Calculated properties

formula & space group & system & method & E(ε) − E(0) [meV per atom] & half-trace of the in-plane stress tensor (compression negative) [GPa] \\
\hline
NiCu2Zn & P4/mmm & +1.6% biaxial strain in the (001) plane, other dimensions held & CHGNet 0.3.0 (machine-learned potential) & 6.010 & 4.542 \\